First-principles data

When As1 Bi1 Y2 [P4/nmm, tetragonal] is calculated with r²SCAN+SOC, the volume is 32.3 Å³ per atom.

When Al3 Pt1 Ru2 [P4/mmm, tetragonal] is calculated with GGA-PBEsol, the volume is 13.5 Å³ per atom.

When CsNaHgO2 [I4mm] is calculated with SevenNet-l3i5+D3(BJ) (machine-learned potential) (remark: without LO-TO splitting), the highest zone-center phonon frequency is 628 cm⁻¹.

When H4 S2 Se1 Te1 Y4 [C2/m, monoclinic] is calculated with MN15-L, the hole mass (harmonic mean over directions) is 0.597 m_e.

When Cd2 Ge1 N4 Sn1 [I-4, tetragonal] is calculated with GGA-PBEsol, the shear modulus (Hill average) is 58.02 GPa, the Young's modulus (Hill average) is 153.3 GPa, the elastic constant C11 is 197.3 GPa, the elastic constant C12 is 117.0 GPa and the elastic constant C13 is 122.4 GPa.

We ran WC on Al4 As3 In1 Sb2 [Imm2, orthorhombic] and found that its hole mass (harmonic mean over directions) is 0.170 m_e.

We ran GFN1-xTB (tight binding) on Ge3 Pb1 Si3 Sn1 [Pm, monoclinic] ((001) in-plane biaxial strain of +1.6%) and found that its volume is 26.8 Å³ per atom.

We ran DFT-LDA on Br2 Ca1 Cd1 [R-3m, rhombohedral] and found that its hole mass (harmonic mean over directions) is 0.886 m_e, its shear modulus (Hill average) is 6.72 GPa, its Young's modulus (Hill average) is 17.34 GPa, its elastic constant C11 is 29.64 GPa and its elastic constant C12 is 7.26 GPa.